Relaxed structures from a DFT study of a P vacancy near the interface of pseudomorphic In0.5Ga0.5P on GaAs(001)

They can include metastable forms and reference structures, such as a clean host or a free molecule. Learned potentials proposed many of the starting structures, and made any amorphous part.

A periodic cell (As96Ga152In40P95, charge -3), relaxed in HSE06:
383
Lattice="11.3359 11.3359 0 -11.3359 11.3359 0 0 0 33.8213" pbc="T T T"
Ga -2.829 2.829 0.61
Ga -5.664 5.663 0.639
Ga 0.004 5.662 0.643
Ga -8.498 8.498 0.603
Ga -2.831 8.496 0.608
Ga 2.837 8.496 0.612
Ga -11.332 11.332 0.638
Ga -5.666 11.331 0.635
Ga 0.002 11.33 0.64
Ga 5.672 11.331 0.643
Ga -8.499 14.166 0.607
Ga -2.831 14.165 0.603
Ga 2.838 14.165 0.607
Ga -5.666 16.999 0.639
Ga 0.003 16.999 0.634
Ga -2.831 19.835 0.607
As 1.405 1.438 2.046
As -1.407 4.229 2.05
As -4.263 7.105 2.047
As 7.073 7.106 2.046
As -7.076 9.898 2.043
As -1.408 9.897 2.047
As -4.264 12.774 2.042
As 1.405 12.774 2.046
As 7.074 12.774 2.049
As -7.076 15.566 2.047
As -1.408 15.566 2.042
As 4.261 15.566 2.046
As 1.405 18.443 2.041
As -1.407 21.235 2.046
As 1.405 7.105 2.05
As 4.261 9.898 2.05
Ga -2.836 5.67 3.447
Ga 2.833 5.668 3.448
Ga -8.504 11.338 3.444
Ga -2.839 11.338 3.442
Ga 2.831 11.338 3.448
Ga 8.501 11.338 3.447
Ga -2.835 17.006 3.443
Ga 2.831 17.008 3.441
Ga -0.001 2.835 3.488
Ga -5.671 8.505 3.484
Ga -0.003 8.504 3.489
Ga 5.667 8.503 3.488
Ga -5.669 14.171 3.485
Ga -0.003 14.173 3.483
Ga 5.666 14.172 3.488
Ga -0.001 19.84 3.484
As -4.253 4.266 4.888
As 1.416 4.264 4.888
As -1.43 7.084 4.888
As 4.241 7.083 4.888
As -9.92 9.933 4.885
As -4.255 9.934 4.883
As 1.414 9.934 4.888
As 7.085 9.933 4.887
As -7.096 12.751 4.885
As -1.432 12.753 4.881
As 4.239 12.753 4.888
As 9.909 12.751 4.888
As -4.252 15.601 4.884
As 1.414 15.605 4.88
As -1.427 18.42 4.884
As 4.238 18.422 4.883
Ga -0.005 0.008 6.314
Ga -2.841 2.843 6.31
Ga 2.828 2.841 6.311
Ga -5.678 5.68 6.31
Ga -0.008 5.676 6.314
Ga 5.662 5.674 6.313
Ga -8.509 8.511 6.308
Ga -2.845 8.512 6.307
Ga 2.827 8.51 6.31
Ga 8.498 8.51 6.309
Ga -5.676 11.344 6.312
Ga -0.014 11.348 6.31
Ga 5.661 11.345 6.313
Ga -2.841 14.177 6.308
Ga 2.824 14.185 6.305
Ga -0.006 17.013 6.311
As 1.406 1.431 7.73
As -1.429 4.263 7.729
As 4.242 4.26 7.729
As -4.269 7.104 7.727
As 1.405 7.099 7.729
As 7.076 7.097 7.727
As -7.097 9.931 7.729
As -1.434 9.933 7.726
As 4.24 9.931 7.728
As 9.91 9.93 7.729
As -4.264 12.767 7.727
As 1.395 12.778 7.719
As 7.073 12.768 7.729
As -1.426 15.598 7.725
As 4.237 15.605 7.726
As 1.406 18.437 7.727
Ga -0.018 8.518 9.15
Ga 2.812 11.361 9.137
Ga 5.654 14.19 9.15
Ga -0.012 2.849 9.158
Ga -2.851 5.687 9.151
Ga 2.822 5.68 9.157
Ga -5.684 8.52 9.161
Ga 5.659 8.514 9.153
Ga -2.852 11.35 9.16
Ga -8.514 11.35 9.16
Ga 8.492 11.351 9.157
Ga -5.681 14.18 9.158
Ga -0.015 14.191 9.162
Ga -2.842 17.016 9.155
Ga 2.823 17.025 9.16
Ga -0.007 19.855 9.158
As -1.431 1.437 10.572
As -4.273 4.274 10.565
As 1.401 4.267 10.572
As -7.107 7.115 10.581
As -1.439 7.109 10.565
As 4.241 7.102 10.567
As -9.935 9.938 10.575
As -4.278 9.941 10.58
As 1.395 9.948 10.552
As 7.072 9.932 10.568
As -7.101 12.772 10.575
As -1.437 12.773 10.573
As 4.222 12.78 10.552
As -4.262 15.6 10.567
As 1.4 15.613 10.577
As -1.427 18.439 10.569
Ga -0.012 0.025 12.008
Ga 2.815 2.85 12.011
Ga -2.852 2.862 11.997
Ga -5.687 5.694 11.999
Ga -0.025 5.689 11.992
Ga 5.656 5.678 11.997
Ga -8.519 8.536 12.024
Ga -2.857 8.522 12.002
Ga 2.814 8.535 11.974
Ga 8.497 8.521 12.003
Ga -5.698 11.357 12.02
Ga -0.021 11.353 11.997
Ga 5.637 11.361 11.97
Ga -2.859 14.183 12.01
Ga 2.819 14.195 12.002
Ga -0.007 17.042 12.013
As 1.403 1.434 13.424
As -1.443 4.284 13.407
As 4.232 4.28 13.411
As -4.272 7.105 13.417
As 1.4 7.125 13.374
As 7.081 7.092 13.405
As -1.447 9.95 13.415
As 4.232 9.944 13.392
As 9.898 9.95 13.415
As -4.284 12.775 13.433
As 1.411 12.759 13.409
As 7.042 12.773 13.375
As -1.429 15.609 13.405
As 4.223 15.626 13.417
As 1.393 18.469 13.444
As -7.134 9.974 13.451
Ga -0.02 2.864 14.836
Ga 2.8 5.711 14.821
Ga -5.697 8.534 14.826
Ga -0.026 8.512 14.815
Ga 5.654 8.523 14.809
Ga 8.458 11.375 14.822
Ga -0.01 14.185 14.816
Ga 5.657 14.2 14.817
Ga -2.857 5.691 14.863
Ga 2.826 11.345 14.854
Ga -8.546 11.387 14.938
Ga -2.87 11.353 14.866
Ga -5.733 14.175 14.867
Ga -2.835 17.019 14.854
Ga 2.817 17.048 14.867
Ga 0.003 19.931 14.887
As 1.402 4.303 16.199
As 4.259 7.115 16.226
As 1.404 9.897 16.241
As 7.069 9.907 16.229
As -1.416 12.783 16.246
As 4.26 12.78 16.241
As 9.851 12.797 16.193
As -4.265 15.582 16.238
As 1.397 15.583 16.247
As -1.416 18.463 16.245
As -1.422 7.118 16.251
As -7.115 7.161 16.27
As -4.308 9.936 16.27
As -7.178 12.865 16.345
As 7.059 15.587 16.255
As -10.022 10.044 16.375
Ga -5.681 5.703 17.64
Ga -0.007 11.333 17.645
Ga -2.781 2.9 17.71
Ga -0.064 5.611 17.672
Ga 5.694 5.706 17.652
Ga -2.864 8.508 17.672
Ga 2.824 8.479 17.688
Ga 8.481 8.502 17.697
Ga -8.542 8.595 17.71
Ga 5.685 11.349 17.655
Ga -5.749 11.374 17.676
Ga -2.85 14.179 17.685
Ga 2.834 14.18 17.677
Ga -0.005 17.031 17.656
Ga -0.144 0.214 17.853
Ga 2.69 2.967 17.855
P 4.265 4.408 18.959
P -4.192 6.997 18.979
P 1.479 6.962 18.959
P -1.472 9.993 18.968
P 4.197 9.998 18.96
P 9.795 9.968 18.973
P -7.216 10.082 19.049
P -4.201 12.673 18.975
P 1.474 12.668 18.967
P 7.17 12.667 18.96
P -1.474 15.677 18.972
P 4.197 15.675 18.968
P -4.187 18.345 18.978
P 1.469 18.358 18.98
P -1.305 4.168 19.062
In 0.985 1.895 19.596
Ga -2.747 5.574 20.304
Ga 2.827 5.596 20.428
In -5.695 8.526 20.351
In 0.01 8.461 20.355
In 5.665 8.498 20.382
Ga -2.836 11.327 20.4
Ga 2.841 11.326 20.403
In -5.69 14.174 20.376
In 0.001 14.171 20.372
In 5.696 14.16 20.353
Ga -2.831 17.01 20.42
Ga 2.838 17.013 20.402
In 0.003 19.884 20.384
Ga 8.55 11.359 20.451
Ga -8.625 11.451 20.546
P -1.341 1.509 21.578
P 1.516 3.972 21.564
P -4.073 4.2 21.77
P -1.51 7.033 21.771
P 4.12 7.088 21.799
P -4.095 9.862 21.8
P 1.547 9.88 21.792
P 7.211 9.894 21.808
P -1.536 12.763 21.804
P 4.138 12.766 21.794
P -4.115 15.559 21.808
P 1.549 15.564 21.804
P -1.53 18.443 21.809
P 4.151 18.416 21.81
P -9.768 9.824 21.894
P -7.104 12.744 21.888
In 0.077 5.478 23.014
Ga -2.707 2.738 23.088
In 11.306 11.36 23.116
In -5.618 5.624 23.155
Ga -2.789 8.441 23.194
Ga 2.835 8.469 23.225
In -5.595 11.302 23.233
In 0.01 11.315 23.185
In 5.676 11.321 23.196
Ga -8.485 14.183 23.164
Ga -2.825 14.162 23.236
Ga 2.849 14.159 23.224
In -5.667 16.997 23.192
In 0.007 17.003 23.197
Ga -2.831 19.839 23.235
Ga 2.841 19.771 23.27
P -1.495 4.209 24.567
P 4.148 4.242 24.628
P -4.112 7.046 24.617
P 1.516 6.986 24.553
P -7.169 9.89 24.64
P -1.511 9.89 24.621
P 4.135 9.907 24.63
P 9.826 9.923 24.622
P -9.781 12.723 24.589
P 1.54 12.731 24.628
P 7.252 12.733 24.581
P -1.516 15.583 24.641
P 4.168 15.574 24.624
P -4.13 18.401 24.637
P -4.085 12.727 24.671
P 1.546 18.357 24.679
In 0.027 2.802 25.993
Ga -2.79 5.619 25.99
Ga 2.841 5.65 26.017
In 0.026 8.432 25.987
In -5.639 8.468 26.034
In 5.673 8.49 26.037
Ga -8.493 11.324 26.009
Ga 2.842 11.316 26.041
Ga 8.514 11.319 26.021
In 5.715 14.136 26.002
In -5.659 14.154 26.028
In 0.014 14.153 26.042
Ga -2.827 16.994 26.047
In 0.011 19.832 26.028
Ga -2.791 11.307 26.056
Ga 2.859 16.958 26.061
P -4.11 4.232 27.442
P 1.539 4.232 27.448
P -1.513 7.047 27.443
P 1.531 9.882 27.44
P 4.162 12.735 27.449
P 9.824 12.735 27.447
P 4.139 7.065 27.457
P -9.788 9.909 27.456
P -4.116 9.897 27.466
P 7.207 9.912 27.46
P -7.187 12.729 27.455
P -1.501 12.729 27.481
P -4.129 15.573 27.466
P 1.546 15.559 27.482
P -1.517 18.408 27.465
P 4.162 18.391 27.47
Ga -2.814 2.815 28.843
Ga -8.487 8.487 28.849
Ga -2.811 8.472 28.847
Ga -8.492 14.156 28.844
In -5.639 5.639 28.88
In 0.015 5.643 28.876
Ga 2.842 8.486 28.852
In -11.324 11.323 28.875
In -5.655 11.319 28.878
In 0.024 11.301 28.888
In 5.679 11.321 28.887
Ga 2.857 14.141 28.861
Ga -2.822 14.155 28.859
In -5.664 16.991 28.882
In 0.012 16.992 28.887
Ga -2.827 19.828 28.855
P -1.533 4.219 30.293
P 4.13 4.221 30.293
P -4.11 7.084 30.294
P 1.547 7.088 30.293
P -7.199 9.889 30.293
P -1.532 9.88 30.296
P 4.13 9.889 30.295
P 9.802 9.893 30.293
P 1.559 12.746 30.298
P -9.785 12.759 30.29
P -4.118 12.756 30.295
P 7.221 12.761 30.292
P -1.533 15.559 30.298
P 4.142 15.553 30.296
P -4.122 18.428 30.294
P 1.554 18.428 30.295
In 0.009 2.822 31.717
Ga -2.822 5.653 31.691
Ga 2.84 5.657 31.689
In -5.656 8.488 31.714
In 0.01 8.486 31.723
In 5.673 8.492 31.72
Ga -8.494 11.327 31.685
Ga -2.825 11.321 31.687
Ga 2.845 11.32 31.698
Ga 8.51 11.328 31.688
In -5.661 14.16 31.716
In 0.012 14.154 31.715
In 5.681 14.156 31.723
Ga -2.829 16.996 31.688
Ga 2.846 16.992 31.686
In 0.008 19.829 31.716
P -4.188 4.327 33.137
P 1.476 4.328 33.134
P -1.469 6.993 33.137
P 4.197 6.996 33.135
P -9.858 9.997 33.131
P -4.19 9.993 33.132
P 1.477 9.992 33.138
P 7.144 9.997 33.133
P -7.138 12.664 33.132
P -1.468 12.662 33.131
P 4.201 12.662 33.138
P 9.867 12.665 33.134
P -4.192 15.664 33.132
P 1.479 15.662 33.13
P -1.47 18.334 33.131
P 4.201 18.331 33.131
